Simulation summary

Task: estimate the r2SCAN+rVV10 result for the reaction GeH4(g) → GeH3* + H* (dissociative adsorption; GeH3 goes to the N atom and H to the Al atom) at two bonded surface atoms (bare Al and bare N) on clean AlN(11-20) slab (lateral cell size 1.07 nm²) (remark: its k-points omit Γ, so the gap may be too wide).
Answer: highest occupied level of the slab relative to the vacuum level before the reaction -6.06 eV and position of the initial slab's lowest empty electronic state relative to E_vac -2.03 eV

Q: What does r2SCAN+rVV10 give for the etch step (*CH2)SiF3 + H2O(g) → *CH3 + SiF3(OH)(g) (H2O breaking the last Si-C back bond) on α-cristobalite SiO2(101) with 4.9 single silanols per nm² (1.63 nm² cell)?
A: The highest occupied level of the slab relative to the vacuum level before reaction is -8.29 eV, the lowest unoccupied orbital energy of the initial slab on the absolute vacuum scale is -1.57 eV and the change in outward dipole moment per cell from the initial surface to the transition state is -0.28 e Å.

Task: estimate the r2SCAN+rVV10 result for the etch step (*N)(*O)2SiF + HF(g) + HF(g) → (*N)(*O)SiF2 + *OH + HF(g) (HF breaking the Si-O back bond, with a second HF as the proton's relay) on a-Si2N2O (1.7 NH2 nm⁻², 3.4 OH nm⁻², 3.4 NH nm⁻²) (at the Si initially bonded to F (1.59 Å), O (1.62 Å), O (1.62 Å) and N (1.70 Å), breaking its 1.62 Å bond, 1.18 nm² cell) (remark: its edge-sharing tetrahedra may be unusually reactive; one patch of a glass that a learned potential made; one site of one small amorphous model; the surface is metastable, as it has a lower form).
Answer: E_HOMO of the reacted slab (E_vac = 0, any gas product removed) -6.02 eV, lowest unoccupied eigenvalue of the reacted slab, referenced to the vacuum level, with no gas-phase products present -1.50 eV and change in supercell dipole along the outward surface normal, from the pre-reaction surface to the post-reaction surface free of gaseous products 0.02 e Å

Q: What does r2SCAN+rVV10 give for the reaction O-H* + (O)2GaMe* → (O)3Ga* + CH4 (later ligand exchange; following O-H* + GaMe3 → O-GaMe2* + CH4 and then O-H* + O-GaMe2* → (O)2GaMe* + CH4; the grafted Ga is bonded to three O of the surface) on monoclinic HfO2(001) bearing 7.6 bridging OH per nm² (hydroxylated) (lateral cell size 1.06 nm²) (remark: may be largely strain)?
A: The post-reaction HOMO level of the slab relative to E_vac (any gaseous by-product removed) is -6.80 eV, the lowest unoccupied eigenvalue of the final-state slab (E_vac = 0, any gas-phase product removed) is -2.60 eV and the Δμ⊥ per cell after the step vs. the surface before it (positive outward, any gas product removed) is -0.23 e Å.

Q: What does r2SCAN+rVV10 give for the etch step F2(g) → F (on a further Ge) + F (on the site's own Ge), with none of the surface's bonds parted, though Ge-Ge is stretched to 3.0 Å (the first reaction of F2 near the Ge-Ge back bond of (*Ge)2(*GeH)GeH) on Ge(100)(2×1) with two H atoms per dimer (one on each Ge) (1.28 nm² slab model) (remark: its k-points omit Γ, so the gap may be too wide)?
A: The highest occupied level of the slab relative to the vacuum level before reaction is -4.93 eV and the lowest unoccupied orbital energy of the initial slab on the absolute vacuum scale is -3.54 eV.

Task: estimate the r2SCAN+rVV10 result for the etch step *Ga + *NH + HF(g) + HF(g) → *Ga-F + *NH-H + HF(g) (HF splitting its H-F bond over Ga and NH, with a second HF as the proton's relay) on GaN(10-10), with one F on each top Ga and one H on each top N (0.99 nm² cell) (remark: the product has a lower form).
Answer: E_HOMO of the reacted slab (E_vac = 0, any gas product removed) -8.24 eV, lowest unoccupied eigenvalue of the reacted slab, referenced to the vacuum level, with no gas-phase products present -5.41 eV and change in supercell dipole along the outward surface normal, from the pre-reaction surface to the post-reaction surface free of gaseous products -0.08 e Å

Q: What does r2SCAN+rVV10 give for the etch step (*Ge)2(*SiCl)GeCl → the surface without it + GeCl2(g) (GeCl2 leaving, with its neighbour's Cl; once the site has reacted with 1 Cl2) on bare Si0.5Ge0.5(100), with buckled dimers (p(2×2)) (1.22 nm² cell) (remark: for the first to leave a perfect terrace; its k-points omit Γ, so the gap may be too wide; one random arrangement of the alloy)?
A: The E_HOMO of the reacted slab (E_vac = 0, any gas product removed) is -5.02 eV and the lowest unoccupied eigenvalue of the reacted slab, referenced to the vacuum level, with no gas-phase products present is -4.60 eV.

Q: What does r2SCAN+rVV10 give for the etch step (*Si)2SiBr2 → the surface without it + SiBr2(g) (SiBr2 leaving; once the site has reacted with 1 HBr) on Si(100)-(2×1), with one H on each dimer atom (1.18 nm² cell) (remark: its k-points omit Γ, so the gap may be too wide)?
A: The highest occupied level of the slab relative to the vacuum level before reaction is -5.41 eV, the lowest unoccupied orbital energy of the initial slab on the absolute vacuum scale is -3.68 eV, the E_HOMO of the reacted slab (E_vac = 0, any gas product removed) is -5.36 eV and the lowest unoccupied eigenvalue of the reacted slab, referenced to the vacuum level, with no gas-phase products present is -4.35 eV.

Q: What does r2SCAN+rVV10 give for the reaction C2H5* + H* → C2H6(g) (recombinative desorption) at two top atoms that face each other across a trough (Ga-C2H5 and P-H) on otherwise clean GaP(110) (1.25 nm² cell) (remark: its k-points omit Γ, so the gap may be too wide)?
A: The highest occupied level of the slab relative to the vacuum level before the reaction is -5.53 eV, the position of the initial slab's lowest empty electronic state relative to E_vac is -3.79 eV and the post-reaction HOMO level of the slab relative to E_vac (any gaseous by-product removed) is -5.79 eV.

Task: estimate the r2SCAN+rVV10 result for the etch step H2O2(g) → H2O (near the surface, with no covalent bond to it) + O (on the site's neighbour Si and a further C), with the surface's Si-C parted (the first reaction of H2O2 near the C-Si back bond of (*Si)3CH) on (000-1) face of 4H-SiC with one hydrogen atom bonded to every surface carbon atom (0.98 nm² slab model) (remark: on the hexagonally stacked one of this polytype's two terraces).
Answer: highest occupied level of the slab relative to the vacuum level before reaction -4.09 eV, lowest unoccupied orbital energy of the initial slab on the absolute vacuum scale -1.16 eV and change in the slab's outward dipole per simulation cell from the unreacted surface to the products before desorption -0.21 e Å

Task: estimate the r2SCAN+rVV10 result for the etch step (*N)2(*NH)SiCl + HF(g) + H2O(g) → (*N)2(*NH)SiF + HCl(g) + H2O(g) (HF replacing Cl, with H2O as the proton's relay) on β-Si3N4(0001) at surface densities of 6.0 Cl nm⁻² and 6.0 NH nm⁻² (1.50 nm² slab model) (remark: one edge is a state of the slab's back).
Answer: highest occupied level of the slab relative to the vacuum level before reaction -6.42 eV, lowest unoccupied orbital energy of the initial slab on the absolute vacuum scale -1.85 eV and E_HOMO of the reacted slab (E_vac = 0, any gas product removed) -6.41 eV

Q: What does r2SCAN+rVV10 give for the etch step ClF3(g) → ClF (near the surface, with no covalent bond to it) + F (on 1 As) + F (on 1 In) (ClF3 breaking its Cl-F bond) on bare (110) surface of In0.5Ga0.5As (1.46 nm² slab model) (remark: its k-points omit Γ, so the gap may be too wide; the alloy is an ordered stand-in)?
A: The highest occupied level of the slab relative to the vacuum level before reaction is -5.39 eV and the lowest unoccupied orbital energy of the initial slab on the absolute vacuum scale is -3.75 eV.